Computed values

Calculations on monoclinic Ni2BiPO7 (Cm) (lattice fixed to that of Ni2VPO7) with r²SCAN (remark: without LO-TO splitting) yield a highest optical phonon frequency at Γ of 1191 cm-1.
With PET-OMAD-S (machine-learned potential), we obtain for orthorhombic scandium oxide fluoride (Pnma) (remark: without LO-TO splitting) a highest optical phonon frequency at Γ of 635 cm-1.
Calculations on VNi6Bi (P4/mmm) (-3% biaxial strain in the (001) plane) with SevenNet-0 (machine-learned potential) (remark: without LO-TO splitting) yield a highest optical phonon frequency at Γ of 266 cm-1.
Calculations on orthorhombic ordered Cd0.8Hg0.2S0.8Te0.2 (Imm2) ((001) biaxial strain, ε = -2%) with HSE06 (remark: without LO-TO splitting) yield a highest optical phonon frequency at Γ of 286 cm-1.
Calculations on monoclinic barium metastannate (C2/m) with r2SCAN+rVV10 (remark: without LO-TO splitting) yield a highest optical phonon frequency at Γ of 697 cm-1. In the lab, BaSnO3 (cubic perovskite, Pm-3m) shows a highest zone-centre phonon of 723 cm⁻¹ (single crystal, LO3 mode, flux-grown, far-IR spectroscopy).
With r2SCAN+D3(BJ), we obtain for monoclinic InGa5Se5S (Cm) (P = 3 GPa) (remark: without LO-TO splitting) a highest optical phonon frequency at Γ of 346 cm-1.
Calculations on tetragonal AlZr3Ti2 (P4/mmm) with PBEsol (remark: without LO-TO splitting) yield a highest optical phonon frequency at Γ of 282 cm-1.
With r²SCAN, we obtain for HgZn4Te5 (I-4m2) (remark: without LO-TO splitting) a highest optical phonon frequency at Γ of 194 cm-1.